Within r2SCAN molecular dynamics, the recoil ejection of SiH3 from the surface of (100)-oriented Si (2×1 reconstruction, starting termination of one H per dimer atom, subsequent HCl uptake of 5.1 nm⁻²) (T = 0 K, supercell area 1.18 nm², outward normal recoil of the whole SiH3 species, with its Si atom 2.39 Å deeper than the topmost atom and 1 Si–Si bond to the surface) (remark: this method missed its lab check on differences between elements' cohesive energies; may be off, as the trajectory didn't conserve energy well; the threshold for a recoil of one of its atoms alone could be quite different) is found to have a threshold recoil energy of 3.90 eV and a ratio of the threshold recoil energy to the frozen-atom removal energy of 1.38.